interstitial O in amorphous In-Zn oxide (In:Zn = 2:1), charge 0, as a peroxide ion, with O bonded to Zn at 1.96 Å, In at 2.20 Å, In at 2.56 Å, and O bonded to Zn at 2.03 Å, In at 2.23 Å by DFT-r2SCAN (remark: a learned potential made the glass) → d_O–O 1.491 Å, maximum harmonic wavenumber ν̃_max of the defect atoms, host held fixed 852 cm^-1, mean Bader charge on those oxygen atoms -0.71 e
interstitial O2 in amorphous In-Ga-O (In:Ga = 1:1), charge -1, as a superoxide ion, with O bonded to In at 2.23 Å, and O bonded to In at 2.33 Å, In at 2.35 Å by DFT-r2SCAN (remark: a learned potential made the glass) → d_O–O 1.327 Å, maximum harmonic wavenumber ν̃_max of the defect atoms, host held fixed 1141 cm^-1, mean Bader charge on those oxygen atoms -0.43 e
interstitial oxygen in amorphous InGaZnO4, charge 0, as a peroxide ion, with O bonded to Ga at 1.91 Å, In at 2.63 Å, and O bonded to In at 2.17 Å, In at 2.24 Å by DFT-r2SCAN (remark: a learned potential made the glass) → d_O–O 1.484 Å, maximum harmonic wavenumber ν̃_max of the defect atoms, host held fixed 862 cm^-1, mean Bader charge on those oxygen atoms -0.70 e
interstitial O2 in amorphous In-Zn-O (In:Zn = 1:3), charge state 0, S = 1 O2 molecule, metal coordination number 0 for both O atoms by DFT-r2SCAN (remark: a learned potential made the glass) → d_O–O 1.217 Å, maximum harmonic wavenumber ν̃_max of the defect atoms, host held fixed 1467 cm^-1, mean Bader charge on those oxygen atoms -0.10 e
interstitial O2 in amorphous InGaZnO_x (In:Ga:Zn = 2:3:1), charge -1, as a superoxide ion, with O bonded to In at 2.22 Å, and O bonded to In at 2.48 Å by DFT-r2SCAN (remark: a learned potential made the glass) → d_O–O 1.317 Å, maximum harmonic wavenumber ν̃_max of the defect atoms, host held fixed 1192 cm^-1, mean Bader charge on those oxygen atoms -0.39 e
O2 interstitial in amorphous In2O3, charge 0, as a triplet O2 molecule, with O bonded to In at 2.62 Å, In at 2.64 Å, and O bonded to no metal by DFT-r2SCAN (remark: a learned potential made the glass) → d_O–O 1.232 Å, maximum harmonic wavenumber ν̃_max of the defect atoms, host held fixed 1372 cm^-1, mean Bader charge on those oxygen atoms -0.12 e
an interstitial O2 molecule in amorphous Ga-Zn oxide (Ga:Zn = 1:2), charge -1, as a superoxide ion, with O bonded to Zn at 2.28 Å, and O bonded to Zn at 2.01 Å, Ga at 2.29 Å by DFT-r2SCAN (remark: a learned potential made the glass) → d_O–O 1.332 Å, maximum harmonic wavenumber ν̃_max of the defect atoms, host held fixed 1141 cm^-1, mean Bader charge on those oxygen atoms -0.40 e
interstitial O in amorphous In-Zn oxide (In:Zn = 1:5), charge 0, as a peroxide ion, with O bonded to In at 2.19 Å, Zn at 2.32 Å, and O bonded to Zn at 1.99 Å, Zn at 2.02 Å, In at 2.34 Å by DFT-r2SCAN (remark: a learned potential made the glass; the holes would rather be in the valence band) → d_O–O 1.507 Å, maximum harmonic wavenumber ν̃_max of the defect atoms, host held fixed 800 cm^-1, mean Bader charge on those oxygen atoms -0.71 e